Calculated properties

At the DFT (r2SCAN) level, an O atom (neighbours Ga at 1.86 Å (which has 4 O), In at 2.10 Å (5 O), In at 2.10 Å (4 O); 2.46 Å from the defect) at interstitial H (charge 0; as H on metal; nearest metals Zn at 1.8 Å, In at 2.2 Å, In at 3.0 Å, Zn at 3.1 Å and Zn at 3.3 Å) in InGaZnO4 in a low-density amorphous state at 5.53 g/cm³ (remark: a learned potential made the glass; the structure isn't a minimum in HSE06; this form is never the stable one in HSE06) shows an isotropic ¹⁷O hyperfine coupling of -20.2 MHz, a principal ¹⁷O hyperfine value (smallest in size) of -11.4 MHz, a principal ¹⁷O hyperfine value (middle in size) of -11.5 MHz and a principal ¹⁷O hyperfine value (largest in size) of -37.8 MHz.

At the PBE0-D3(BJ) on r2SCAN+rVV10 geometries level, the reaction Si-CH3 + NH3 → Si-NH2 + CH4 of one molecule with one Si-CH3 bond in OSG network (SiCOH) of composition Si22C22O33H66 with as many CH3 groups as silicon atoms (attack on Si bonded to 3 O and 1 C, cleaving one 1.84 Å bond to C that carries 3 H and 1 Si, at 111°, 111° and 112° to that bond, site chosen for low TS energy) (remark: the same calculation in r2SCAN+rVV10 missed its lab check on reaction energies; the glass is a bond-switching model) shows a reaction energy (from the free gas and the empty glass, with the by-product removed to the gas, negative if favourable) of -0.71 eV.

According to HSE06 on r2SCAN geometries, Si3Ge (P-4m2) containing 1.5×10²¹ Ga atoms/cm³ in place of 4.17% of the Si atoms (ordered alloy, periodic array of neutral dopants, site beside 2 Si and 2 Ge, at the undoped r2SCAN lattice, site symmetry mm2, no spin-orbit coupling) (remark: not checked against measurements) has a calculated band gap of the undoped host of 0.905 eV.

According to DFT (r2SCAN), HfRhSi (Pnma) (crystal structure from r2SCAN, cell edges b, a, c in order of increasing length) has a mean Fermi velocity of 2.94 ×10⁵ m/s.

At the RPBE//r2SCAN+rVV10 level, the reaction Al(acac)3* → Al vacancy + Al(acac)3(g) at a top Al atom (originally bonded to 5 F) on alpha-AlF3(11-20) (surface unit cell of 1.39 nm²) (remark: not checked against measurements; a state may be metastable) shows a desorption energy of the etch product of -0.22 eV.

According to HSE06-D3(BJ)//r2SCAN+rVV10, tetraisopropoxohafnium adsorbed on a full inhibitor layer of acetic acid (bound by AcOH + OH* → C2H3O2* + H2O; 3.4 per nm²), less one molecule per cell, on amorphous SiO2 with 4.1×10¹⁴ OH/cm² (1.45 nm² surface unit cell) (remark: not checked against measurements; one patch of a glass that a learned potential made; the slab has a lower form) has a molecular adsorption energy (negative if bound) of -1.58 eV.

According to DD-PBE0 on HSE06 geometries, interstitial Ti in diamond cubic Si (Fd-3m) (charge +2, spin 1, about C3v symmetry, nucleus: Si with 4 Si at 2.34 to 2.42 Å and 1 Ti at 2.51 Å, 2.51 Å from the atom with the most spin) has a net spin on the atom (in its Voronoi cell) of 0.058 electrons.

At the rev-vdW-DF2 level, Ti(CH2)(CH3)Cp2 adsorbed on Si/Ti-terminated C54-TiSi2(131) (axes a < b < c) shows a shortest bond from adsorbate Ti to surface Ti of 3.32 Å, a shortest bond from adsorbate C to surface Si of 1.90 Å, a shortest bond from adsorbate C to surface Ti of 2.32 Å, a shortest bond from adsorbate H to surface Ti of 1.97 Å, a longest Ti-C bond length within the adsorbate of 2.44 Å and a Ti-H bond length within the adsorbate of 2.06 Å.

According to HSE06 on r2SCAN geometries, InAs (F-43m) with 6.25% of the In atoms replaced by Si (1.1×10²¹ cm⁻³) (without spin-orbit coupling, r2SCAN+rVV10 cell size and shape kept as before doping, periodically spaced neutral dopants) (remark: not checked against measurements) has a number of free electrons per dopant of 1 and a calculated band gap of the undoped host of 0.377 eV.

At the ωB97M-V//r2SCAN+rVV10 level, the reaction Hf* + 4 F* + 2 H(Me2amd)(g) → Hf vacancy + HfF2(Me2amd)2(g) + 2 HF(g) (Me2amd = N,N'-dimethylacetamidinate) at a top Hf atom (originally bonded to 5 F and 1 O) on amorphous HfO2 with 6.7 F per nm² (1.19 nm² cell) (remark: r2SCAN+rVV10 missed its lab check on which materials etch; one patch of a glass that a learned potential made; the surface is metastable, as it has a lower form) shows an overall reaction energy per atom removed of 5.01 eV.

At the DD-PBE0 on HSE06 geometries level, Cu(Ti) in anatase (titanium dioxide) (charge -1, spin 1, about D2d symmetry, nucleus: Cu with 6 O at 1.96 to 1.99 Å, part of the defect and with the most spin) (remark: transition-metal guests' couplings missed their lab check; much of the isotropic part may be the PAW potential's error; the orbital term is left out, and may be large) shows an isotropic ⁶³Cu hyperfine coupling a of -241 MHz.

At the rev-vdW-DF2 level, C2H4/Ir(111) (1.03 nm² surface supercell) (remark: at best metastable in rev-vdW-DF2; a forced packing, past saturation) shows a work function (8.7 per nm²) of 3.90 eV and a mean Bader charge per adsorbate (8.7 per nm²) of -0.19 e.

According to PBE0-D3(BJ)//ωB97X-D3(BJ), the gas-phase ion-pair formation e⁻ + TiH3Cl → TiH2Cl⁺ (rearranged) + H⁻ + e⁻ (remark: not checked against measurements) has a thermochemical threshold energy at 0 K of 8.95 eV.

At the r2SCAN+rVV10 level, H2 adsorbed on a full inhibitor layer of (dimethylamino)trimethylsilane (bound by SiMe3(NMe2) → SiC5H14N* + ½ H2; 1.8 per nm²) on bare Pt(111) (1.67 nm² cell) shows a change in the cell's dipole moment on adsorption (positive if its positive end points outward) of -0.01 e Å, a change in work function on adsorption of 0.01 eV, a zero-point correction to the adsorption energy of 0.08 eV and a harmonic entropy of adsorption (250 °C, 1 bar) of -88 J/(mol K).

At the ωB97M-V//PBE0-D3(BJ) level, the gas-phase reaction RhCl(cod) + SiH4 → RhH(cod) + SiH3Cl (cod: 1,5-cyclooctadiene) (remark: not checked against measurements) shows a reaction enthalpy at 298 K of 49.8 kJ/mol, a Gibbs energy of reaction at 298 K and 1 bar of 45 kJ/mol, a Gibbs energy of reaction at 500 K and 1 bar of 41 kJ/mol and a Gibbs energy of reaction at 700 K and 1 bar of 37 kJ/mol.

At the r2SCAN with HSE06 band edges level, H(O) in tausonite (strontium titanate) (optimal growth conditions for doping, H at -0.71 eV and O at -5.39 eV on a chemical-potential scale where the pure elements are 0) (remark: not checked against measurements) shows a formation energy with Fermi level at valence band top (charge +1) of -3.55 eV and a formation energy with Fermi level in mid gap of -1.89 eV.

At the unimolecular rate theory on PBE0-D3(BJ) level, gaseous Al(acac)(CH3)2 (10 Pa in 100 Pa of N2, acac: acetylacetonate) (remark: the same calculation in ωB97M-V missed its lab check on main-group rates) shows a log10 of the total one-step unimolecular decomposition rate in s⁻¹ (100 °C) of -17.7, a log10 of the total one-step unimolecular decomposition rate in s⁻¹ (200 °C) of -11.3, a log10 of the total one-step unimolecular decomposition rate in s⁻¹ (300 °C) of -7.1, a log10 of the total one-step unimolecular decomposition rate in s⁻¹ (400 °C) of -4.1 and a temperature at which the total one-step unimolecular decomposition rate reaches 0.01 s⁻¹ of 495 °C.

According to r2SCAN ΔSCF on HSE06 geometries, a C atom (bonded to 4 Si at 1.88 to 1.89 Å; 0.3 Å into the 4H-SiC from the interface) in a stack of SiO2 on 4H-SiC(1-100) (remark: atoms' shifts narrowly missed their lab check; one small model of the interface) has a core-level C 1s binding-energy shift (relative to the mean line inside the 4H-SiC) of 0.26 eV.

According to r2SCAN ΔSCF on r2SCAN+rVV10 geometries, an O atom (bonded to C, and to 2 W of the surface) of intact adsorbed HCOOH on uncovered (110) face of tungsten (surface coverage 0.88 nm⁻²) (remark: its lab check passed, but had no case like this) has a core-level O 1s binding energy (from the Fermi level, calibrated to one measured line) of 531.59 eV.

At the ωB97M-V//ωB97X-D3(BJ) level, gas-phase TiCl3(OAc) fragmentation yielding TiCl3 and OAc (remark: not checked against measurements) shows a bond dissociation energy at 0 K of 3.90 eV.

According to rev-vdW-DF2//r2SCAN+rVV10, the Cl2–graphene adsorption complex (freestanding sheet) (intact molecule, surface coverage 0.77 nm^-2) (remark: not checked against measurements) has an adsorption energy (negative if bound) of -0.21 eV.

At the ωB97M-V/C-PCM//B3LYP-D4 level, the aqueous oxidation of the Ge-Si bond of GeH2-Si on an edge of a ten-atom cage cut from silicon and capped with H, as on a (100) face, with Si elsewhere (a cluster model of SiGe) by HO2⁻ (3 more waters included explicitly, 1 mol dm⁻³ etchant, oxidation proceeds stepwise) (remark: this method missed its lab check; the change with temperature is unreliable; ωB97M-V's barriers for Ge and SiGe are far above those from measured etch rates) shows a log10 of the Eyring rate per bond in s⁻¹ (80 °C, 1 mol/L of etchant) of 4.9.

According to PBEsol + Boltzmann transport with a constant mean free path, filled skutterudite LaRu4P12 (r2SCAN-relaxed structure) (remark: the same calculation in r2SCAN missed its lab check) has an ordinary weak-field Hall coefficient at 295 K (negative if electron-like) of 2.39 ×10⁻¹⁰ m³/C.

At the optB88-vdW//rev-vdW-DF2 level, Rh(CH3CH(CH2)CH3)* → Rh* + CH3CH(CH2)CH3* on RhAl(110) (mixed Al/Rh termination) (remark: this method puts whole depositions too far uphill) shows a reaction energy (each species adsorbed separately) of 0.40 eV.